Calculated properties

formula	case	theory	remark	result
low-density a-InGaZnO<sub>4</sub> (ρ = 5.24 g/cm³)	O atom (bonded to 3 In and 1 Zn at 2.10 to 2.29 Å), pristine structure from quench run 3	r2SCAN with semicore states	such values missed their lab check; a learned potential made the glass	¹⁷O quadrupole coupling constant (C_Q) 1.13 MHz
amorphous indium-gallium oxide (1:1 In:Ga)	O atom (bonded to 1 In and 2 Ga; 3.91 Å from the defect) at interstitial H (charge -1; as a hydroxyl; nearest metals Ga at 2.4 Å, In at 2.6 Å, Ga at 2.9 Å, Ga at 3.0 Å and Ga at 3.1 Å)	r²SCAN	such values missed their lab check; a learned potential made the glass; metals trap two of the electrons, and in HSE06 such forms are almost never as stable as charge +1; includes a lasting rearrangement of the glass	¹⁷O quadrupole coupling constant (C_Q) 5.53 MHz; electric field gradient asymmetry parameter 0.33
amorphous Ga-Zn oxide (Ga:Zn = 1:1)	O atom (bonded to 4 Zn; 3.54 Å from the defect) at an O vacancy (charge +2; the missing O was bonded to 1 Ga and 2 Zn; nearest metals Ga at 1.8 Å, Zn at 2.1 Å, Zn at 2.2 Å, Ga at 3.2 Å and Zn at 3.5 Å)	LAK on r2SCAN geometries	such values missed their lab check; a learned potential made the glass	¹⁷O quadrupole coupling constant (C_Q) -2.07 MHz
amorphous Ga-Zn oxide (Ga:Zn = 1:5)	O atom (bonded to 1 Ga and 3 Zn; 2.62 Å from the defect) at an O vacancy holding one H (charge -1; as H on metal; the missing O was bonded to 4 Zn; nearest metals Zn at 1.4 Å, Zn at 1.6 Å, Zn at 1.8 Å, Zn at 2.2 Å and Zn at 3.6 Å)	LAK on r2SCAN geometries	such values missed their lab check; a learned potential made the glass; metals trap two of the electrons, and in HSE06 such forms are almost never as stable as charge +1	¹⁷O quadrupole coupling constant (C_Q) -2.93 MHz
amorphous indium gallium zinc oxide with an atomic ratio of In:Ga:Zn = 1:1:2	O atom (bonded to 2 In, 1 Ga and 1 Zn; 3.99 Å from the defect) at an O vacancy (charge 0; the missing O was bonded to 3 In and 1 Zn; nearest metals In at 1.8 Å, Zn at 1.8 Å, In at 2.2 Å, In at 2.9 Å and Zn at 3.7 Å)	HSE06 on r2SCAN geometries	such values missed their lab check; a learned potential made the glass	¹⁷O quadrupole coupling constant (C_Q) -3.16 MHz
amorphous In-Ga-Zn oxide (In:Ga:Zn = 2:2:1)	O atom (bonded to 2 Ga and 1 Zn at 1.85 to 2.13 Å), defect-free, quenched sample 5	LAK on r2SCAN geometries	such values missed their lab check; a learned potential made the glass	¹⁷O quadrupole coupling constant (C_Q) 5.10 MHz
amorphous indium-zinc oxide (2:1 In:Zn)	O atom (bonded to 4 In; 3.94 Å from the defect) at an O vacancy holding one H (charge +1; as H on metal; the missing O was bonded to 2 In and 2 Zn; nearest metals In at 2.1 Å, Zn at 2.2 Å, Zn at 2.6 Å, In at 2.6 Å and Zn at 3.3 Å)	LAK on r2SCAN geometries	such values missed their lab check; a learned potential made the glass	¹⁷O quadrupole coupling constant (C_Q) 3.11 MHz
amorphous In-Zn oxide (In:Zn = 1:1)	O atom (bonded to 3 In and 1 Zn; 3.29 Å from the defect) at interstitial H (charge -1; as a hydroxyl; nearest metals Zn at 2.5 Å, Zn at 2.6 Å, Zn at 2.7 Å, In at 2.8 Å and Zn at 3.0 Å)	r²SCAN	such values missed their lab check; a learned potential made the glass; it may ionize in a larger cell; metals trap two of the electrons, and in HSE06 such forms are almost never as stable as charge +1; includes a lasting rearrangement of the glass	¹⁷O quadrupole coupling constant (C_Q) -1.07 MHz; electric field gradient asymmetry parameter 0.73
amorphous indium-zinc oxide (1:2 In:Zn)	O atom (bonded to 1 In and 3 Zn at 1.95 to 2.32 Å), pristine structure from quench run 1	r2SCAN with semicore states	such values missed their lab check; a learned potential made the glass	¹⁷O quadrupole coupling constant (C_Q) -1.90 MHz
amorphous indium-gallium oxide (3:1 In:Ga)	O atom (bonded to 2 In and 1 Ga; to 3 In and 1 Ga without the defect; 2.85 Å from the defect) at an O vacancy (charge 0; the missing O was bonded to 2 In and 1 Ga; nearest metals Ga at 1.6 Å, In at 2.0 Å, In at 2.2 Å, Ga at 3.0 Å and In at 3.5 Å)	HSE06 on r2SCAN geometries	such values missed their lab check; a learned potential made the glass	¹⁷O quadrupole coupling constant (C_Q) 3.57 MHz
amorphous indium gallium zinc oxide with an atomic ratio of In:Ga:Zn = 3:1:2	O atom (bonded to 1 Ga and 3 Zn; 3.64 Å from the defect) at an O vacancy (charge 0; the missing O was bonded to 2 In and 1 Ga; nearest metals Ga at 1.5 Å, In at 1.8 Å, In at 2.5 Å, Ga at 3.4 Å and Zn at 3.5 Å)	HSE06 on r2SCAN geometries	such values missed their lab check; a learned potential made the glass	¹⁷O quadrupole coupling constant (C_Q) 0.93 MHz
amorphous indium gallium zinc oxide with an atomic ratio of In:Ga:Zn = 10:1:1	O atom (bonded to 4 In; 3.03 Å from the defect) at an O vacancy holding one H (charge +1; as H on metal; the missing O was bonded to 3 In; nearest metals In at 1.8 Å, In at 2.2 Å, In at 2.3 Å, In at 3.2 Å and In at 3.6 Å)	r²SCAN	such values missed their lab check; a learned potential made the glass	¹⁷O quadrupole coupling constant (C_Q) -1.35 MHz; electric field gradient asymmetry parameter 0.31
amorphous In-Ga-Zn oxide (In:Ga:Zn = 2:1:1)	O atom (bonded to 2 In and 1 Zn at 1.94 to 2.09 Å), defect-free, quenched sample 5	r²SCAN	such values missed their lab check; a learned potential made the glass	¹⁷O quadrupole coupling constant (C_Q) 4.52 MHz; electric field gradient asymmetry parameter 0.30
amorphous In<sub>2</sub>O<sub>3</sub> (a-In<sub>2</sub>O<sub>3</sub>)	O atom (bonded to 3 In; 3.30 Å from the defect) at interstitial H (charge -1; as a hydroxyl; nearest metals In at 2.3 Å, In at 2.6 Å, In at 2.7 Å, In at 2.8 Å and In at 3.0 Å)	r²SCAN	such values missed their lab check; a learned potential made the glass; it may ionize in a larger cell; metals trap two of the electrons, and in HSE06 such forms are almost never as stable as charge +1; includes a lasting rearrangement of the glass	¹⁷O quadrupole coupling constant (C_Q) 5.21 MHz; electric field gradient asymmetry parameter 0.36
amorphous gallium-zinc oxide (2:1 Ga:Zn)	O atom (bonded to 2 Ga and 1 Zn; 2.75 Å from the defect) (the lower in coupling of 2 such) at interstitial H (charge -1; as H on metal; nearest metals Ga at 1.6 Å, Zn at 1.8 Å, Ga at 2.9 Å, Ga at 3.2 Å and Zn at 3.2 Å)	r²SCAN	such values missed their lab check; a learned potential made the glass; usually not the lowest form at this charge; includes a lasting rearrangement of the glass	¹⁷O quadrupole coupling constant (C_Q) 4.33 MHz; electric field gradient asymmetry parameter 0.30
amorphous In-Ga-Zn oxide (In:Ga:Zn = 3:1:1)	O atom (neighbours Ga at 1.85 Å (which has 4 O), Ga at 2.02 Å (5 O), In at 2.04 Å (4 O); 2.77 Å from the defect) at interstitial H (charge -1; as H on metal; nearest metals In at 1.8 Å, In at 2.2 Å, Ga at 2.6 Å, In at 2.8 Å and In at 3.4 Å)	LAK on r2SCAN geometries	such values missed their lab check; a learned potential made the glass; usually not the lowest form at this charge; includes a lasting rearrangement of the glass	¹⁷O quadrupole coupling constant (C_Q) 4.59 MHz; electric field gradient asymmetry parameter 0.34